Simulation summary

gallium antimonide (space group F-43m), Ga primary knock-on atom (PKA), bonded to 4 Sb, 144-atom cell at 0 K, kicked along [0.27 -0.77 1], 48° from pointing at a bonded neighbour, on a line that passes 1.1 Å from the Ga atom 4.2 Å ahead | r²SCAN molecular dynamics (remark: not checked against measurements) | stored energy E_stored of the relaxed displacement damage from a primary knock-on atom of 7.57 eV: 4.08 eV | stored energy E_stored of the relaxed displacement damage from a primary knock-on atom of 8.29 eV: 4.08 eV